Calculated properties

Crystal, Space group, Case, Method, Remark, Theoretical Eg [eV]
O9SiSn2Zn3, "C2, no. 5", -, HSE06 hybrid DFT, -, 2.71
BaCoCuF6(100) surface, "C2, no. 5", 11.2-Å-thick slab, HSE06 hybrid DFT, -, 2.09
Mn2ZnO6, P-31m, "(10-10) surface, 12.4 Å film", r2SCAN meta-GGA, -, 0.00
AlNdSi2, "P-3m1, no. 164", -, HSE12, -, 0.00
FeHf2In(110) surface, "P4/mmm, no. 123", 4.3-Å-thick slab, HISS, -, 0.00
YbTl3, Pm-3m, -, HSE06 hybrid DFT, 4f levels left out, 0.00
Ba2MgO6Se(110) surface, "Fm-3m, no. 225", 8.4-Å-thick slab, HSE06 hybrid DFT, -, 2.71
ordered Zr0.25Ti0.75N, "I4/mmm, no. 139", -, r2SCAN meta-GGA, -, 0.00